Simulation summary

When BaMnP2O7 in P-1 is calculated with r2SCAN+U, the theoretical Eg is 4.56 eV. When BaMo2(PO4)3 in R-3c is calculated with r2SCAN+U, the theoretical Eg is 0.00 eV. When Mg2SnSiAs4 in I-4 is calculated with r2SCAN+rVV10, the theoretical Eg is 1.59 eV. We ran DFT-HSE06 on a random alloy of Ni0.25Zn0.75WO4 in P2/c and found that its theoretical Eg is 4.25 eV.